{"compound": "Ti2AlN", "space_group": "P63/mmc", "system": "Fe migration by the interstitial mechanism", "method": "RPBE on r2SCAN geometries", "magnetic moment of Fe (in the lowest state) [μB]": 1.42}